Simulation summary

Within r²SCAN+rVV10, YScGaAl3N6 (C2) is found to have a mixing energy relative to ScGa2Al3N6 and Y2ScAl3N6 in the C2/m structure of 15.73 meV per atom.

Within GGA-PBEsol, ordered W0.25Mo0.75N (#187) is found to have a K0 of 391 GPa.

Neutral Ga on the Al site (Ga_Al) in ordered In0.25Ga0.5Al0.25Sb (#1) (32-atom supercell) was studied in GGA-PBEsol, where its calculated energy gap between occupied and unoccupied states equals 0.000 eV.

Within PET-OMat-S (machine-learned potential), ordered Al0.25In0.75As0.25Sb0.75 (#160) is found to have an enthalpy of formation of -0.14 eV/atom.

Ba4ZrSnTi2O12 (#25) was studied in rigid-ion Morse (force field) (remark: doubtful), where its shear modulus (VRH average) equals 95.26 GPa, its modulus of elasticity (Hill average) equals 239.4 GPa, its highest zone-center phonon frequency of the computed cell equals 881.4 cm^-1, its mixing energy relative to Ba2SnTiO6 and Ba2ZrTiO6 in the Amm2 structure equals -0.930 meV per atom, its ν_VRH equals 0.257 and its polycrystalline longitudinal elastic wave velocity vl equals 6.755 km s⁻¹.

Within GGA-PBEsol, a neutral Ge vacancy in Ge3N4 (I-43d) (28-atom cell) is found to have a calculated widest gap in the density of states around EF of 1.113 eV and a calculated energy gap between occupied and unoccupied states of 0.000 eV.

Al substituting for Zn (site 4 of 4) in Zn3S2Se (R3) (1 in 12) was studied in GGA-PBEsol, where its a-axis length equals 6.712 Å, its c-axis length equals 18.99 Å, its average nearest-neighbor distance at the 4-coordinate dopant site equals 2.309 Å and its volumetric strain based on volume per atom equals 1.471 %.

Within GGA-PBEsol, the intermetallic Ru2Rh(001) surface (#12) (6.1 Å thick) is found to have an electron work function of 5.02 eV.